The reaction SiH3Cl(g) → SiH2Cl* + H* (dissociative adsorption) at two bonded surface atoms (bare Si and bare Si) on otherwise H-covered Si(110) (1.25 nm² cell) was studied in HSE06-D3(BJ)//r2SCAN+rVV10 with a ωB97M-V cluster correction (remark: not checked against measurements), where its E<sub>ads</sub> of the unreacted molecule (negative = bound) equals -0.47 eV and its reaction energy from separated reactants to product equals -2.43 eV.